crystal, symmetry, system, theory, remark, result
tetragonal RhRu3Y4, #123, "neutral v_Ru defect (site 1 of 3), cell size N_atoms = 32", r²SCAN, -, density of states within about 0.4 eV of the Fermi level 0.667 states/eV per atom
tetragonal CuBO2(110) surface, #122, film 12.2 angstroms in thickness, LDA, -, calculated band gap 1.0 eV
rhombohedral Rh4TiMg3, #166, -, vdW-DF-C09, -, density of states within about 0.2 eV of the Fermi level 0.412 states/eV per atom
Cd3Hg2Se5, Imm2, "Cl substituting for Se (site 1 of 3), 20% Cl", HSE, -, calculated widest gap near the Fermi level 0.422 eV; calculated gap between filled and empty levels 0.000 eV
orthorhombic Al3Pt2Ni2Si5, #42, -, MACE-MPA-0 (machine-learned potential), -, formation energy -0.6 eV per atom
monoclinic Ge2BiSb3Te8, #8, "neutral v_Te defect (site 7 of 8), vs. pure elements, 42 atoms/cell", PET-OMAD-S (machine-learned potential), doubtful: it includes the strain energy of another functional's geometry, formation energy 1.7 eV
tetragonal Zn3BeTe4(100) surface, #121, film 8.9 angstroms in thickness, r2SCAN+D3(BJ), -, calculated smallest direct gap 1.232 eV
tetragonal NiCo3(100) surface, #139, film 7.0 angstroms in thickness, BLYP, -, density of states within about 0.2 eV of the Fermi level 1.157 states/eV per atom; spin polarisation near the Fermi level -73.75 %; largest spin moment on one atom 1.822 μB
orthorhombic SrS3, #41, -, GGA-PBEsol, -, volume 24 Å³ per atom
monoclinic ordered CdSnAs1.5Sb0.5, #5, "Se_As defect (site 1 of 2), substitution level 1/12", r²SCAN, -, calculated gap between filled and empty levels 0.000 eV
orthorhombic Cu4AgNi3, #25, -, GGA-PBEsol, -, magnetic moment 0.0 μB per atom
rhombohedral Zn2IrSr(11-20) surface, #166, film 10.7 angstroms in thickness, r²SCAN, -, work function 3.5 eV
orthorhombic SnFeAg2Se4, #31, "Sb_Sn defect, substitution level 1/4", r²SCAN, -, lattice constant a 8.253 Å; lattice constant b 7.379 Å; lattice constant c 6.948 Å; mean distance from the doped site to its 4 nearest neighbours 2.692 Å; change in volume per atom 0.517 %
monoclinic Hg5Be2Te7, #8, "neutral v_Hg defect (site 4 of 5), cell size N_atoms = 42", B1WC, doubtful, net spin moment of the cell 0.000 μB
ErPd2Si2, I4/mmm, -, PET-OMat-S (machine-learned potential), -, formation energy -0.9 eV per atom
rhombohedral PtRh2Ir(11-20) surface, #166, film 6.8 angstroms in thickness, HSE12s, doubtful: it includes the strain energy of another functional's geometry, surface energy 2.6 J/m²
monoclinic HfO2, #14, "Br_O defect (3-fold site), substitution level 1/16", GGA-PBEsol, -, net spin moment of the cell 0.970 μB; largest spin moment on one atom 0.159 μB
SrCaAg, C2/m, -, HSE, -, density of states within about 0.2 eV of the Fermi level 0.604 states/eV per atom
hexagonal Al2Pt3(10-11) surface, #194, film 8.8 angstroms in thickness, PET-OMat-S (machine-learned potential), -, surface energy 1.4 J/m²
trigonal Cd3Mg3Se2Te4, #156, "In_Cd defect (site 1 of 3), substitution level 1/9", GGA-PBEsol, doubtful, substitution energy 1.0 eV
SrSiAs2O8, C2/m, -, r2SCAN+D4, -, formation energy -2.2 eV per atom
thortveitite-type Co2P2O7(110) surface, -, film 10.0 angstroms in thickness, r2SCAN+rVV10, -, ionization energy 6.4 eV
CoSn2, I4/mcm, "Ta substituting for Sn, 1 in 16", HSE, -, density of states within about 0.4 eV of the Fermi level 0.341 states/eV per atom
NiIr3, -, "film with its surfaces parallel to the (100) planes, ≈8 Å thick, Ir → Pt substitution at the outermost Ir sites", r²SCAN, -, density of states within about 0.2 eV of the Fermi level 0.932 states/eV per atom; spin polarisation near the Fermi level -19.33 %; largest spin moment on one atom 0.851 μB